Calculated properties

Task: estimate the rVV10 result for Cd2N2SeS5 (P1, #1).
Answer: formation enthalpy 0.09 eV/atom

Task: estimate the BEEF-vdW result for PbGe3 (Cmcm).
Answer: formation enthalpy 0.16 eV/atom

Task: estimate the LDA result for SnPbCd2SeTe3 (Pm, #6) (remark: doubtful: it includes the strain energy of another functional's geometry).
Answer: formation enthalpy -0.27 eV/atom

Q: What does r2SCAN-L give for Ag4Au2TaNbS8 (P-4m2, #115)?
A: The formation enthalpy is -0.50 eV/atom.

Task: estimate the PBEsol result for Y5Si2O12 (C2/m, #12).
Answer: formation enthalpy -3.31 eV/atom

Task: estimate the WC result for CaBiSe3 (C2/m) (remark: doubtful: it includes the strain energy of another functional's geometry).
Answer: formation enthalpy -0.84 eV/atom

Q: What does PBEsol give for CuInSnTe3Se (P1, #1)?
A: The formation enthalpy is -0.21 eV/atom.

Task: estimate the AM05 result for BaCa2SrTaNbO9 (P3m1, #156).
Answer: formation enthalpy -2.98 eV/atom

Task: estimate the LAK result for KSnGaF6 (P312, #149) (remark: doubtful: it includes the strain energy of another functional's geometry).
Answer: formation enthalpy -2.85 eV/atom

Q: What does r2SCAN+D3(BJ) give for MgAg2SnS4 (I-4, #82)?
A: The formation enthalpy is -0.72 eV/atom.

Task: estimate the r²SCAN result for Cs2TlCl5 (I4mm, #107).
Answer: formation enthalpy -1.64 eV/atom

Q: What does optPBE-vdW give for BaPtIrGe2 (I-4m2)?
A: The formation enthalpy is -0.65 eV/atom.

Q: What does GAM give for Mg6NPAs2 (Fm-3m)?
A: The formation enthalpy is -0.07 eV/atom.

Q: What does RPA@r2SCAN give for Si5Ge3 (Cm, #8)?
A: The formation enthalpy is 0.01 eV/atom.

Q: What does LDA give for V5Al (Cmmm, #65)?
A: The formation enthalpy is -0.11 eV/atom.

Q: What does SCAN give for LaIr (R-3m, #166) (remark: doubtful: it includes the strain energy of another functional's geometry)?
A: The formation enthalpy is -0.73 eV/atom.